DFT results

Within PBEsol+D3(BJ), monoclinic Cd1 F2 H2 O2 Zn1 (Pm) (remark: doubtful: it includes the strain energy of another functional's geometry) is found to have a formation enthalpy of -1.6 eV atom⁻¹. orthorhombic Bi1 Li1 Rb2 (Cmcm) was studied in MACE-MPA-0 (machine-learned potential), where its formation enthalpy equals -0.4 eV atom⁻¹. Within mBEEF, AgIn2 (P4/nmm) (remark: doubtful: it includes the strain energy of another functional's geometry) is found to have a formation enthalpy of 0.0 eV atom⁻¹. RhAl3 (Pm-3n) was studied in PET-OMat-S (machine-learned potential), where its formation enthalpy equals -0.6 eV atom⁻¹. Within r2SCAN, orthorhombic Ga1 Hf1 W1 (Imma) is found to have a formation enthalpy of -0.3 eV atom⁻¹. orthorhombic Hg1 Mg3 Te4 (Amm2) was studied in r²SCAN+SOC (remark: doubtful: it includes the strain energy of another functional's geometry), where its formation enthalpy equals -0.8 eV atom⁻¹. Within LDA, CdMg2Se2Te (Cmc21) (remark: doubtful: it includes the strain energy of another functional's geometry) is found to have a formation enthalpy of -0.9 eV atom⁻¹. Within PBEsol, cubic In4 P1 Sb3 (P-43m) is found to have a formation enthalpy of -0.1 eV atom⁻¹.